Calculated properties

With r²SCAN, we obtain for CsAgF$_{3}$ (I4/mcm) (+2.4% biaxial strain in the (001) plane) a calculated band gap of 0.00 eV. Calculations on NaLiBi$_{2}$O$_{6}$ (R3) with GGA-PBEsol yield a calculated band gap of 1.23 eV. Calculations on ScBN$_{2}$ (P3m1) with DFT-LDA yield a calculated band gap of 0.00 eV. With GGA-PBEsol, we obtain for Al$_{4}$SbAs$_{3}$ (Pmm2) a calculated band gap of 0.73 eV.